{"compound": "SrYIn", "space_group": "P4/nmm", "method": "r²SCAN", "C11 [GPa]": 51.3, "C12 [GPa]": 11.8, "C13 [GPa]": 28.5, "C33 [GPa]": 51.1, "C44 [GPa]": 14.4, "C66 [GPa]": 23.6}
{"compound": "Ag14AuAl", "space_group": "Amm2", "method": "r²SCAN", "average net Bader charge per Ag atom [e]": -0.03, "average net Bader charge per Au atom [e]": -0.62, "average net Bader charge per Al atom [e]": 1.07}
{"compound": "Cu2NiSiS4", "space_group": "Fmm2", "method": "r²SCAN", "Cu 3d orbital occupancy per atom": 9.7, "E_F-referenced center of mass of the occupied Cu 3d partial DOS [eV]": -2.20, "Ni 3d orbital occupancy per atom": 8.5, "E_F-referenced center of mass of the occupied Ni 3d partial DOS [eV]": -2.88, "Si 3p orbital occupancy per atom": 2.2, "S 3p orbital occupancy per atom": 4.8}
{"compound": "CaPd4Cu2", "space_group": "I4/mmm", "method": "r²SCAN", "electronic density of states at the Fermi level N(E_F) [per eV per atom]": 0.32}
{"compound": "La3Ag2Sn4", "space_group": "C2/m", "method": "r²SCAN", "V_zz(Ag) [×10²¹ V/m²]": 3.14, "asymmetry parameter of the electric field gradient at Ag": 0.09}
{"compound": "YZrAl2", "space_group": "Pmmm", "method": "r²SCAN", "calculated band gap [eV]": 0.00}
{"compound": "MoRhPt2", "space_group": "I-4m2", "method": "r²SCAN", "average net Bader charge per Mo atom [e]": 1.19, "average net Bader charge per Rh atom [e]": -0.13, "average net Bader charge per Pt atom [e]": -0.53}
{"compound": "VNi5Zn4", "space_group": "P4/mmm", "method": "r²SCAN", "hyperbolic window width [eV]": 0.00, "mean interband ε″ (800–2500 nm)": 43}
{"compound": "Ca3EuN2I2", "space_group": "P3m1", "method": "r²SCAN", "cell volume per atom [Å3/atom]": 23.3}
{"compound": "RbAgYCl5", "space_group": "C2/c", "method": "r²SCAN+rVV10 shifted to the HSE06 gap", "index of refraction at 33° to the a-axis for a wavelength of 589 nm": 1.72, "n (λ = 589 nm, E at 50° to c)": 1.75, "refractive index for 589 nm light polarised parallel to the b-axis": 1.76}
{"compound": "SrCa2S3", "space_group": "P-3m1", "method": "r²SCAN", "mean Sr Bader volume [Å^3]": 18.4, "mean Ca Bader volume [Å^3]": 13.5, "mean S Bader volume [Å^3]": 34.0}
{"compound": "Sr2MgZn4Sn3", "space_group": "P-4m2", "method": "r²SCAN", "optical reflectivity R at 450 nm [%]": 54, "optical reflectivity R at 550 nm [%]": 55, "optical reflectivity R at 633 nm [%]": 55, "optical reflectivity R at 650 nm [%]": 55}